Within r2SCAN-D4//ωB97X-D3(BJ), the reaction AgCl(PH3)(g) → Ag(PH3)(g) + Cl(g) (remark: not checked against measurements) is found to have a bond dissociation energy at 0 K of 4.36 eV.
Within PBE0-D3(BJ)//ωB97X-D3(BJ), the reaction ReOF(g) → ReF(g) + O(g) (remark: not checked against measurements; a ground state's spin is unsure) is found to have a bond dissociation energy at 0 K of 6.62 eV.
Within CCSD(T)//ωB97X-D3(BJ), the reaction GeH2(NH2)2(g) → GeH(NH2)2(g) + H(g) (remark: not checked against measurements) is found to have a bond dissociation energy at 0 K of 3.51 eV.
Within B2GP-PLYP-D3(BJ)//ωB97X-D3(BJ), the gas-phase dissociation SeMe → Se + CH3 (remark: not checked against measurements) is found to have a bond dissociation energy at 0 K of 2.60 eV.
the gas-phase dissociation ZrCl3(OSiMe3) → ZrCl2(OSiMe3) + Cl was studied in ωB97M-V//ωB97X-D3(BJ) (remark: not checked against measurements), where its bond dissociation energy at 0 K equals 5.01 eV.
Within PBE0-D3(BJ)//ωB97X-D3(BJ), the gas-phase dissociation Bi(NMe2) → Bi + NMe2 (remark: not checked against measurements; a ground state's spin is unsure) is found to have a bond dissociation energy at 0 K of 1.54 eV.
the gas-phase dissociation HfF(NMe2)3 → Hf(NMe2)3 + F was studied in PBE0-D3(BJ)//ωB97X-D3(BJ) (remark: not checked against measurements), where its bond dissociation energy at 0 K equals 6.91 eV.
the gas-phase dissociation APTES → Si(OEt)3 + NH2CH2CH2CH2 (parent molecule: (3-aminopropyl)triethoxysilane) was studied in B2GP-PLYP-D3(BJ)//ωB97X-D3(BJ) (remark: not checked against measurements), where its bond dissociation energy at 0 K equals 3.96 eV.
the gas-phase dissociation SeMe(SH) → SeMe + SH was studied in PBE0-D3(BJ)//ωB97X-D3(BJ) (remark: not checked against measurements), where its bond dissociation energy at 0 K equals 2.44 eV.
Within r2SCAN-D4//ωB97X-D3(BJ), the gas-phase dissociation disilazane → NSi2H6 + H (remark: not checked against measurements) is found to have a bond dissociation energy at 0 K of 4.42 eV.
Within ωB97M-V//ωB97X-D3(BJ), the gas-phase dissociation BCl3(PMe3) → BCl2(PMe3) + Cl (remark: not checked against measurements) is found to have a bond dissociation energy at 0 K of 4.74 eV.
the gas-phase dissociation MgH → Mg + H was studied in B2GP-PLYP-D3(BJ)//ωB97X-D3(BJ) (remark: not checked against measurements), where its bond dissociation energy at 0 K equals 1.23 eV.
Within B2GP-PLYP-D3(BJ)//ωB97X-D3(BJ), cleavage of the Si(CF3)–CF3 bond in gas-phase Si(CF3)2 (remark: not checked against measurements) is found to have a bond dissociation energy at 0 K of 2.86 eV.
Within r2SCAN-D4//ωB97X-D3(BJ), the gas-phase dissociation OsOF4 → OsF4 + O (remark: not checked against measurements; a ground state's spin is unsure) is found to have a bond dissociation energy at 0 K of 5.13 eV.
the gas-phase dissociation SnH2(py) → SnH(py) + H (py: pyridine) was studied in r2SCAN-D4//ωB97X-D3(BJ) (remark: not checked against measurements), where its bond dissociation energy at 0 K equals 2.56 eV.
Within CCSD(T)//ωB97X-D3(BJ), the reaction SnH2I2(g) → SnHI2(g) + H(g) (remark: not checked against measurements) is found to have a bond dissociation energy at 0 K of 2.93 eV.
the gas-phase dissociation SbMe → Sb + CH3 was studied in B2GP-PLYP-D3(BJ)//ωB97X-D3(BJ) (remark: not checked against measurements), where its bond dissociation energy at 0 K equals 2.02 eV.
the reaction CoH(CO)4(g) → Co(CO)4(g) + H(g) was studied in B2GP-PLYP-D3(BJ)//ωB97X-D3(BJ) (remark: not checked against measurements; the double hybrid and the other functionals disagree; spin-contaminated), where its bond dissociation energy at 0 K equals 3.97 eV.
Within ωB97M-V//ωB97X-D3(BJ), the gas-phase dissociation Si(iPr)Cl2 → Si(iPr)Cl + Cl (remark: not checked against measurements) is found to have a bond dissociation energy at 0 K of 3.32 eV.
Within PBE0-D3(BJ)//ωB97X-D3(BJ), the gas-phase dissociation GaH2(OEt) → GaH(OEt) + H (remark: not checked against measurements) is found to have a bond dissociation energy at 0 K of 3.22 eV.
the reaction MoO2(OH)2(g) → MoO(OH)2(g) + O(g) was studied in PBE0-D3(BJ)//ωB97X-D3(BJ) (remark: not checked against measurements; a ground state's spin is unsure), where its bond dissociation energy at 0 K equals 6.36 eV.
the reaction SO3(g) → SO2(g) + O(g) was studied in CCSD(T)//ωB97X-D3(BJ) (remark: not checked against measurements), where its bond dissociation energy at 0 K equals 3.42 eV.
Within r2SCAN-D4//ωB97X-D3(BJ), the gas-phase dissociation InMe3(C2H4) → InMe3 + C2H4 (remark: not checked against measurements) is found to have a bond dissociation energy at 0 K of 0.30 eV.
the gas-phase dissociation IrCp(CNMe) → Ir(CNMe) + Cp (CNMe: methyl isocyanide) was studied in B2GP-PLYP-D3(BJ)//ωB97X-D3(BJ) (remark: not checked against measurements; a ground state's spin is unsure), where its bond dissociation energy at 0 K equals 3.22 eV.
Within ωB97M-V//ωB97X-D3(BJ), the reaction SiH2Br(g) → SiHBr(g) + H(g) (remark: not checked against measurements) is found to have a bond dissociation energy at 0 K of 2.37 eV.
the gas-phase dissociation Si(OSiH3) → Si + SiH3O was studied in ωB97M-V//ωB97X-D3(BJ) (remark: not checked against measurements), where its bond dissociation energy at 0 K equals 5.22 eV.
Within r2SCAN-D4//ωB97X-D3(BJ), the reaction InHFCl(g) → InHF(g) + Cl(g) (remark: not checked against measurements) is found to have a bond dissociation energy at 0 K of 3.84 eV.
Within ωB97M-V//ωB97X-D3(BJ), the gas-phase dissociation GaMeF → GaF + CH3 (remark: not checked against measurements) is found to have a bond dissociation energy at 0 K of 0.68 eV.
the gas-phase dissociation GeCl4(py) → GeCl4 + pyridine (py: pyridine) was studied in B2GP-PLYP-D3(BJ)//ωB97X-D3(BJ) (remark: not checked against measurements), where its bond dissociation energy at 0 K equals 0.21 eV.
Within CCSD(T)//ωB97X-D3(BJ), cleavage of the IrO2(OH)–OH bond in gas-phase IrO2(OH)2 (remark: not checked against measurements; some of this molecule's thresholds have a large triples correction) is found to have a bond dissociation energy at 0 K of 1.46 eV.
Within PBE0-D3(BJ)//ωB97X-D3(BJ), the reaction Co(O)H(g) → CoO(g) + H(g) (remark: not checked against measurements) is found to have a bond dissociation energy at 0 K of 2.46 eV.
Within r2SCAN-D4//ωB97X-D3(BJ), the reaction AsI2(g) → AsI(g) + I(g) (remark: not checked against measurements) is found to have a bond dissociation energy at 0 K of 2.05 eV.